Simulation summary

formula; symmetry; case; theory; remark; result
α-quartz O₂Si; -; oxygen-site vacancy next to an interstitial hydrogen atom, charge -1; DFT-r2SCAN; -; "Bader charge of Si (one atom 3.5 Å from the defect's centre) 3.23 e; Bader charge of Si (one atom 4.1 Å from the defect's centre) 3.22 e"
adsorbate-free Si(100) with buckled Si-Si dimers in a p(2×2) arrangement; -; "surface Si atom (bonded to H and 3 Si; 0.2 Å below the adsorbate-free surface's top heavy atom) beside reacted HBr (split into Br (on Si) and H (on Si)), coverage 0.85 per nm²"; r2SCAN on r2SCAN+rVV10 geometries; other products may be lower; "Bader charge of Si (ground state) 0.74 e; Bader charge of Si (with the core hole, counting its charge) -0.68 e"
β-Si3N4; P63/m; vacancy of N, charge -1, on the N site with 3 Si at 1.73 to 1.74 Å, atom: Si with 3 N at 1.73 to 1.80 Å, 1.7 Å from the defect; DFT-r2SCAN; the vacancy's electrons may be shared out unevenly; "Bader charge of Si (ground state) 1.94 e; change in the Bader charge of Si (from the perfect crystal) -1.14 e"